First-principles data

An O atom (bonded to 3 Ga; 2.72 Å from the defect) at interstitial H (charge +1; as a hydroxyl; nearest metals In at 2.3 Å, Zn at 2.4 Å, Zn at 2.4 Å, Ga at 2.7 Å and In at 2.8 Å) in amorphous phase of InGaZnO4 (3 K/ps quench) was studied in DFT-r2SCAN (remark: not checked against measurements; a learned potential made the glass; includes a lasting rearrangement of the glass; without the cell's charged background, about 0.2 eV higher per unit of positive charge; with the core hole its sign may differ), where its initial-state O 1s binding-energy shift (relative to its element's mean in the defect-free film) equals 0.04 eV and its initial-state O 1s binding-energy shift (relative to the same atom without the defect) equals -0.17 eV.